First-principles data

Compound; Case; Functional; Remark; log10(k∞,max/s⁻¹) at 200 °C; log10(k∞,max/s⁻¹) at 300 °C; log10(k∞,max/s⁻¹) at 400 °C
gas-phase reaction FeCpI(CO)2 → FeI(CO)2 + Cp; -; a collision-limit estimate on r2SCAN-D4//PBE0-D3(BJ); "not checked against measurements; a ground state's spin is unsure"; -13.8; -7.6; -3.2
the gas-phase reaction SiF(NMe2)3 → SiF(NMe2)2 + NMe2; -; a collision-limit estimate on PBE0-D3(BJ); not checked against measurements; -23.7; -16.0; -10.6
gas-phase reaction AlEt3(thf) → AlEt3 + THF; thf: tetrahydrofuran; a collision-limit estimate on r2SCAN-D4//PBE0-D3(BJ); not checked against measurements; 8.2; 10.1; 11.3
gas-phase reaction Zn(tBu)Cl → ZnCl + tBu; -; a collision-limit estimate on ωB97M-V//PBE0-D3(BJ); "not checked against measurements; unsure, as CCSD(T) disagrees"; -8.8; -3.9; -0.4
the gas-phase reaction SnCl3(StBu) → SnCl3 + StBu; -; a collision-limit estimate on r2SCAN-D4//PBE0-D3(BJ); not checked against measurements; -9.3; -4.2; -0.7
gas-phase reaction YCp2I → YCp2 + I; -; a collision-limit estimate on PBE0-D3(BJ); not checked against measurements; -27.3; -19.6; -14.2
gas-phase reaction ZnMe(Me-amd) → ZnMe + Me-amd; Me-amd: N,N'-dimethylacetamidinato; a collision-limit estimate on CCSD(T)//PBE0-D3(BJ); "not checked against measurements; the program warned about an electronic state"; -25.7; -18.0; -12.6
gas-phase reaction InMe(OH)2 → InMe(OH) + OH; -; a collision-limit estimate on PBE0-D3(BJ); not checked against measurements; -20.7; -14.0; -9.3
gas-phase reaction [ZnH(NMe2)]2 → 2 ZnH(NMe2); -; a collision-limit estimate on PBE0-D3(BJ); not checked against measurements; 4.1; 6.6; 8.3
the gas-phase reaction Hf(SiH3)(OMe)3 → Hf(OMe)3 + SiH3; -; a collision-limit estimate on ωB97M-V//PBE0-D3(BJ); not checked against measurements; -11.7; -6.3; -2.4
gas-phase reaction Ti(CF3)Cl3 → TiCl3 + CF3; -; a collision-limit estimate on CCSD(T)//PBE0-D3(BJ); not checked against measurements; -3.0; 0.9; 3.5
the gas-phase reaction BiMe2I → BiMe2 + I; -; a collision-limit estimate on CCSD(T)//PBE0-D3(BJ); not checked against measurements; -8.1; -3.9; -0.9
gas-phase reaction AgCl(PH3) → AgCl + PH3; -; a collision-limit estimate on ωB97M(2)//PBE0-D3(BJ); not checked against measurements; 2.4; 5.0; 6.8
gas-phase reaction SiMe3(OSiH3) → SiMe2(OSiH3) + Me; -; a collision-limit estimate on ωB97M-V//PBE0-D3(BJ); not checked against measurements; -25.5; -17.8; -12.3
gas-phase reaction TiF4(py) → TiF4 + pyridine; py: pyridine; a collision-limit estimate on CCSD(T)//PBE0-D3(BJ); not checked against measurements; 7.6; 9.3; 10.6
the gas-phase reaction GaCl2(NHEt) → GaCl2 + NHEt; -; a collision-limit estimate on ωB97M(2)//PBE0-D3(BJ); not checked against measurements; -18.9; -12.2; -7.6
gas-phase reaction CrO2(OEt)2 → CrO2(OEt) + OEt; -; a collision-limit estimate on PBE0-D3(BJ); not checked against measurements; -9.6; -4.3; -0.6
gas-phase reaction Sc(NEtMe)3 → Sc(NEtMe)2 + NEtMe; -; a collision-limit estimate on CCSD(T)//PBE0-D3(BJ); not checked against measurements; -21.4; -14.0; -8.9
gas-phase reaction InBr3(OH2) → InBr3 + H2O; -; a collision-limit estimate on ωB97M-V//PBE0-D3(BJ); not checked against measurements; 8.4; 9.8; 10.7
gas-phase reaction Y(SiH3)3 → Y(SiH3)2 + SiH3; -; a collision-limit estimate on CCSD(T)//PBE0-D3(BJ); not checked against measurements; -10.2; -5.5; -2.2
gas-phase reaction Ti(NMe2)3(dmae) → Ti(NMe2)3 + dmae; dmae: 2-dimethylaminoethoxo; a collision-limit estimate on CCSD(T)//PBE0-D3(BJ); not checked against measurements; -30.9; -21.8; -15.4
gas-phase reaction MoCp(CO)2(NO) → Mo(CO)2(NO) + Cp; -; a collision-limit estimate on r2SCAN-D4//PBE0-D3(BJ); not checked against measurements; -31.0; -21.9; -15.5
gas-phase reaction SiEtCl3 → SiCl3 + Et; -; a collision-limit estimate on ωB97M-V//PBE0-D3(BJ); not checked against measurements; -22.6; -15.2; -10.0
gas-phase reaction Zr(NH2)4 → Zr(NH2)3 + NH2; -; a collision-limit estimate on ωB97M-V//PBE0-D3(BJ); not checked against measurements; -28.2; -20.2; -14.6